Compound, Space group, System, Functional, Result, measured
cubic BaO3Ti, -, at p = 4 GPa, TPSS, calculated minimum direct band gap 2.143 eV, "BaO3Ti (Pm-3m) at ambient pressure: band gap = 3.41 eV (thermal gap from high-temperature equilibrium conductivity (above 600 C), conductivity minimum vs PO2)"
Mg4Zn4S7Se, P3m1, "+3% biaxial strain in the (10-10) plane, other dimensions held", AM05, calculated minimum direct band gap 1.791 eV, -
B2LiNaP4Rb4, #8, -, evGW0@r2SCAN, calculated minimum direct band gap 3.273 eV; median optical transition energy E_med 5.916 eV, -
PbMg2SeTe2, P3m1, -, HSE06, calculated minimum direct band gap 2.232 eV, -
AuCs2CuI6, #139, -, CAM-B3LYP, calculated minimum direct band gap 3.902 eV, -
CdGeLi2S3Te, #8, -, HSE06, calculated minimum direct band gap 2.489 eV, -
CdPb2Se4Zn, #6, at p = 1 GPa, DSH, calculated minimum direct band gap 2.642 eV, -
BrHSeSr, #36, in the unit cell of BaHSeBr, HSE06, calculated minimum direct band gap 4.380 eV, -
C2Mg, #136, "(110)-plane biaxial strain: +1.5%, cell clamped out of plane", rSCAN, calculated minimum direct band gap 3.334 eV, -
C7H9N, #43, -, rVV10, calculated minimum direct band gap 3.953 eV, -
CAuClSe, Cmcm, -1% biaxial strain in the (010) plane, r2SCAN+rVV10, calculated minimum direct band gap 2.247 eV, -
Lu2NbO8Ta, #3, -, r²SCAN, calculated minimum direct band gap 4.134 eV, -
CdHg2S2Se, #160, -, HSE06, calculated minimum direct band gap 0.633 eV, -
Ca2O10Sb2U, #12, -, PBEsol+U, calculated minimum direct band gap 2.538 eV, -
Al2GaN5Sc2, #166, -, HSE06, calculated minimum direct band gap 3.464 eV; Hill shear modulus 153.2 GPa; isotropic Young's modulus in the Voigt–Reuss–Hill (VRH) scheme 379.9 GPa; stiffness matrix element C11 498.4 GPa; stiffness matrix element C12 139.8 GPa; stiffness matrix element C13 93.00 GPa, -
LiLuS2, #166, -3% (0001) biaxial strain, HSE06, calculated minimum direct band gap 4.001 eV; directional harmonic mean hole mass ⟨1/mh*⟩⁻¹ 0.504 m0; ΔE vs. the undeformed cell 17.19 meV/atom; average in-plane stress (tensile positive) -4.935 GPa, -